Simulation summary

ordered PbS0.2Se0.4Te0.4 (R3m) by TM (remark: doubtful: it includes the strain energy of another functional's geometry) -> energy difference ΔE with respect to the R-3m arrangement having 29% dissimilar-atom pairs -0.038 meV/atom